compound, space group, theory, remark, net magnetic moment [μB per atom]
Mg3Pb, Pm-3m, r²SCAN, -, 0.00
hexagonal mercuric fluoride, No. 187, r²SCAN, the magnetic order is undecided, 0.01
hexagonal YAuO2, No. 194, GGA-PBE, -, 0.00
NaLi2NbO4, P21/m, r²SCAN, -, 0.00
tetragonal Zr2Ir2SnSe, No. 122, GGA-PBE, -, 0.00
orthorhombic LiMn3O6, No. 71, r²SCAN, -, 0.00
HgIn2SeS3, R-3m, r2SCAN+rVV10, -, 0.00
orthorhombic Y2FeSnO7, No. 74, r2SCAN+U, -, 0.36
monoclinic Li3AlS3, No. 9, r2SCAN+rVV10, -, 0.00
monoclinic Co4Fe5Ga3O16, No. 6, r2SCAN+U, -, 1.11
tetragonal KAcSn2O6, No. 121, r2SCAN+rVV10, -, 0.00
D03 Ni3Sb, -, r²SCAN, -, 0.00